B2GP-PLYP-D3(BJ)//ωB97X-D3(BJ) run on gas-phase dissociative ionization e⁻ + SiMe2(NMe2)2 → SiMe2(NMe2) + NMe2⁺ + 2 e⁻ (remark: not checked against measurements; a ground state's spin is unsure; the ion is taken intact, though it has a lower isomer) finished: thermochemical threshold energy at 0 K = 12.89 eV
DFT (r2SCAN) run on ordered Hf0.5Zr0.5O2 (space group #7), aluminum-for-hafnium substitution neighboring a hydrogen interstitial defect, polar orthorhombic phase, Hf and Zr in alternate (001) planes, charge 0, C1 symmetry, atom: the defect's H, with 1 O, 1 Zr and 1 Hf as neighbours finished: on-site force constant (stiffest axis, with all other atoms held) = 42.6 eV/Å², on-site force constant (middle axis, with all other atoms held) = 4.20 eV/Å², on-site force constant (softest axis, with all other atoms held) = 1.33 eV/Å², harmonic zero-point energy with H less that with D = 89 meV
rev-vdW-DF2//r2SCAN+rVV10 run on initially unpassivated, dimerized germanium (100) in the buckled p(2×2) structure, after adsorbing 4.7 hydrogen atoms per nm², 1.28 nm² cell (remark: r2SCAN+rVV10 missed its lab check on level shifts) finished: shift of the vacuum level from the unmodified surface (against the potential deep in the slab) = -0.03 eV
ωB97M-V//ωB97X-D3(BJ) run on the gas-phase dissociation GeH2(CO)⁻ → GeH(CO) + H⁻ (remark: not checked against measurements) finished: dissociation energy at 0 K = 2.54 eV
DFT (r2SCAN) run on Mo substituting for Rh at the Σ3 (111)[1-10] symmetric tilt grain boundary in CsCl-type RhAl, substituting on the most compressed Rh site, one solute atom per 0.61 nm² (remark: not checked against measurements) finished: segregation energy from a substitutional site in bulk RhAl (negative if bound) = 0.20 eV
DFT (r2SCAN) run on amorphous indium gallium zinc oxide with an atomic ratio of In:Ga:Zn = 3:1:1, O atom (bonded to 1 In, 1 Ga and 2 Zn; 2.99 Å from the defect) at an O vacancy holding two H (charge 0; as two H on metals; the missing O was bonded to 3 In; nearest metals In at 2.0 Å, In at 2.2 Å, In at 2.5 Å, Zn at 2.6 Å and In at 3.6 Å) (remark: not checked against measurements; a learned potential made the glass; with the core hole its sign may differ) finished: initial-state O 1s binding-energy shift (relative to its element's mean in the defect-free film) = -0.20 eV, initial-state O 1s binding-energy shift (relative to the same atom without the defect) = 0.02 eV
DFT (PBEsol) run on polar orthorhombic (Pca21) ZrO2 with Al on 6.25% of the cation sites and compensating vacancies on 1.56% of the O sites, stress-free, one quasi-random Zr30Al2O63 cell, single domain, axis 1 the long one and 3 along the polarization as counted from fluorite (remark: not checked against measurements) finished: piezoelectric constant e31 = -1.24 C/m², piezoelectric constant e32 = -2.11 C/m², piezoelectric constant e15 = -0.23 C/m², piezoelectric constant e24 = 1.10 C/m²
harmonic transition-state theory on RPBE//rev-vdW-DF2 run on BHCl2* → BHCl* + Cl* on Cu(111) (remark: the reactant is unbound in this method, so this means little) finished: log10 of the forward rate constant in s⁻¹ (200 °C) = 10.3, log10 of the forward rate constant in s⁻¹ (300 °C) = 10.7, log10 of the forward rate constant in s⁻¹ (400 °C) = 11.1
optB88-vdW//rev-vdW-DF2 run on CH3N* → CH3* + N* on Mo(110) (remark: not checked against measurements) finished: reaction energy (each species adsorbed separately) = -0.44 eV
ωB97M-V//ωB97X-D3(BJ) run on gaseous SiMe(OSiH3), name: methyl(siloxo)silicon (remark: not checked against measurements) finished: vertical ionization energy = 8.44 eV, adiabatic ionization energy = 7.92 eV, vertical electron affinity = 0.03 eV, adiabatic electron affinity = 0.26 eV, anion vertical detachment energy = 0.52 eV
rev-vdW-DF2 run on CCHCHCHCC* on Rh(211) (remark: this method missed its lab check) finished: formation energy (against CH4(g) and H2(g)) = 5.54 eV
DFT (r2SCAN) run on Cl-decorated O vacancy near the interface of amorphous Al2O3 on amorphous In3GaZn2O8, 0.4 Å into the amorphous In3GaZn2O8 from interface 1 (remark: one site in one model; shallow levels aren't counted) finished: stable charge across the gap of amorphous In3GaZn2O8 = 1 e
ωB97M-V//ωB97X-D3(BJ) run on gaseous Se(SMe), name: (methanethiolato)selenium (remark: not checked against measurements) finished: adiabatic electron affinity = 1.81 eV
HSE06 on r2SCAN geometries run on amorphous In2O3, In atom (bonded to 5 O; 2.80 Å from the defect) at interstitial H (charge -1; as H on metal; nearest metals In at 1.9 Å, In at 2.0 Å, In at 2.8 Å, In at 2.8 Å and In at 3.1 Å) (remark: such values missed their lab check, which had only other elements; a learned potential made the glass; usually not the lowest form at this charge; includes a lasting rearrangement of the glass) finished: quadrupole coupling C_Q of ¹¹⁵In = 353 MHz
r2SCAN-D4//ωB97X-D3(BJ) run on gas-phase dissociative ionization e⁻ + Sb(OMe) → Sb + OCH3⁺ (rearranged) + 2 e⁻ (remark: not checked against measurements) finished: thermochemical threshold energy at 0 K = 9.83 eV
DFT (r2SCAN) run on a-InGaZnO4 obtained at a quenching rate of 3 K ps⁻¹, Zn atom (bonded to 4 O; 3.17 Å from the defect) at an O vacancy holding one H (charge +1; as H on metal; the missing O was bonded to 1 In, 1 Ga and 2 Zn; nearest metals Zn at 1.7 Å, Zn at 1.8 Å, Ga at 2.1 Å, In at 3.0 Å and Zn at 3.2 Å) (remark: such values missed their lab check; a learned potential made the glass; includes a lasting rearrangement of the glass) finished: quadrupole coupling C_Q of ⁶⁷Zn = 19.7 MHz, field-gradient asymmetry η = 0.81
HSE06 on r2SCAN geometries run on amorphous ternary oxide containing gallium and zinc in a mole ratio of 2 to 1, Zn atom (bonded to 4 O; 3.88 Å from the defect) at interstitial H (charge +1; as a hydroxyl; nearest metals Ga at 2.4 Å, Ga at 2.5 Å, Zn at 2.8 Å, Zn at 2.9 Å and Zn at 3.3 Å) (remark: such values missed their lab check; a learned potential made the glass; includes a lasting rearrangement of the glass; the sign means little, as η is near 1) finished: quadrupole coupling C_Q of ⁶⁷Zn = -29.5 MHz
DFT (r2SCAN) run on quartz (silica) (space group #154), oxygen divacancy, charge +2 (remark: such values missed their lab check; an unsure alignment) finished: initial-state O 1s binding-energy shift from the perfect crystal (one atom 5.0 Å from the defect's centre) = 1.62 eV, initial-state O 1s binding-energy shift from the perfect crystal (one atom 5.1 Å from the defect's centre) = 1.65 eV, initial-state O 1s binding-energy shift from the perfect crystal (one atom 5.3 Å from the defect's centre) = 1.64 eV, initial-state O 1s binding-energy shift from the perfect crystal (one atom 5.8 Å from the defect's centre) = 1.78 eV
DFT (PBEsol) run on m-phase HfO2 with P21/c symmetry, clamped to the polar phase's (101) plane at -2% biaxial strain, in its own lowest orientation (remark: not checked against measurements; the monoclinic phase is strongly distorted) finished: energy relative to the polar Pca21 film = 19.9 meV per formula unit
DFT (r2SCAN) run on Mg-doped monoclinic HfO2 (P21/c) with Mg on 3.12% of cation sites and charge-compensating vacancies on 1.56% of O sites, clamped to the polar phase's (001) plane at -2% biaxial strain, in its own lowest orientation, one quasi-random Hf31MgO63 cell (remark: not checked against measurements) finished: mean static permittivity (at fixed strain) = 16.5, static permittivity normal to the film (at fixed strain, with its long axis along the film's normal and its twofold axis in the film's plane) = 14.5, mean optical permittivity = 4.52, lowest principal static permittivity (at fixed strain) = 14.0, middle principal static permittivity (at fixed strain) = 17.5, highest principal static permittivity (at fixed strain) = 18.2
DFT (PBEsol) run on rutile TiO2, (111) film strained 25% of the way to the lattice of WO2, space group C2/c, the ideal rutile cell's axes a ≤ b (remark: the same calculation in PBEsol on the r2SCAN+rVV10 structure missed its lab check) finished: optical permittivity along a = 7.01, optical permittivity along b = 7.01, optical permittivity along c = 8.66
transition-state theory on ωB97M-V//PBE0-D3(BJ) run on gas-phase reaction SeH(OiPr) → SeH(OH) + propene (remark: not checked against measurements) finished: log10 of the high-pressure rate constant in s⁻¹ (200 °C) = -12.8, log10 of the high-pressure rate constant in s⁻¹ (300 °C) = -8.2, log10 of the high-pressure rate constant in s⁻¹ (400 °C) = -4.9
ωB97M-V//ωB97X-D3(BJ) run on the gas-phase dissociative ionization e⁻ + RuCl(CO)4 → Ru(CO)4 + Cl⁺ + 2 e⁻ (remark: not checked against measurements) finished: thermochemical threshold energy at 0 K = 15.93 eV
ωB97M-V//ωB97X-D3(BJ) run on gas-phase dissociation Zr(NHMe)(OMe)3⁺ → Zr(OMe)3⁺ + NHMe (remark: not checked against measurements) finished: dissociation energy at 0 K = 2.22 eV
PBEsol on HSE06 geometries run on monoclinic zirconia (space group #14), fluorine-for-oxygen substitution neighboring a hydrogen interstitial defect, charge +1, spin 1/2, on the O site with 3 Zr at a mean 2.09 Å, about C1 symmetry, nucleus: Zr with 6 O at 2.11 to 2.21 Å and 1 F at 2.23 Å, with the most spin (remark: not checked against measurements; this charge is never the stable one) finished: quadrupole coupling eQVzz/h of ⁹¹Zr = -25.2 MHz
HSE06 (partly with r2SCAN force constants) + T-matrix run on 3C-SiC (space group F-43m), Hf on C's site, charge +2, Hf relaxed off the site, like an interstitial beside a vacancy (remark: not checked against measurements; the defect's scattering is probably a little low; a weak resonance can come from the cell's size; from a small supercell, whose images affect the defect strongly) finished: resonant phonon-scattering frequency = 3.8 THz
PBE0-D3(BJ)//ωB97X-D3(BJ) run on gaseous TaI5, name: tantalum pentaiodide (remark: not checked against measurements; probably a little low, as the bonds to iodine come out too short) finished: vertical electron affinity = 2.75 eV, anion vertical detachment energy = 2.95 eV
harmonic transition-state theory on RPBE//rev-vdW-DF2 run on the reaction CHCC* → CH* + C2* on Si-terminated NbSi2(10-12) (remark: the surface itself rearranges) finished: log10 of the forward rate constant in s⁻¹ (200 °C) = -1.7, log10 of the forward rate constant in s⁻¹ (300 °C) = 0.8, log10 of the forward rate constant in s⁻¹ (400 °C) = 2.6
DFT (r2SCAN) run on polar orthorhombic (Pca21) HfO2 with In on 6.25% of the cation sites and Nb on 6.25% of the cation sites, stress-free, one quasi-random Hf28In2Nb2O64 cell (remark: not checked against measurements) finished: mean optical permittivity = 4.81
r2SCAN+rVV10 run on methylated silica glass (SiCOH) with three Si atoms per methyl group (simulation cell Si30C10O55H30), one Xe atom, at one cell's bottleneck, centred 0.87 Å from the nearest atom of the undisturbed glass, closest contact Xe to H 2.77 Å, at the transition state (remark: the glass is a bond-switching model) finished: harmonic wavenumber of the guest with the glass held still (highest mode) = 90 cm-1, harmonic wavenumber of the guest with the glass held still (2nd highest mode) = 60 cm-1
HSE06 ΔSCF on r2SCAN+rVV10 geometries run on adsorbate-free β-Si3N4(0001), Cl atom (bonded to Zr) of intact adsorbed ZrCl4, coverage 0.67 per nm² (remark: not checked against measurements; the surface is metastable, as it has a lower form) finished: core-level Cl 2p3/2 binding-energy shift (relative to Cl bonded to Zr in gaseous ZrCl4) = -2.27 eV
r2SCAN on r2SCAN+rVV10 geometries run on BSG oxide with a 4:15 B-to-Si atomic ratio (simulation cell Si30B8O72), reaction B-O + HF → B-F + H-O of one molecule with one B-O bond, at one 1.37 Å bond picked for a low transition state, with the attacked B bonded to 3 O, and the leaving O to 1 B and 1 Si at an angle of 125° to the bond (remark: not checked against measurements; the glass is a bond-switching model) finished: energy of the molecule beside the bond before it reacts (relative to the free gas and the empty glass) = -0.35 eV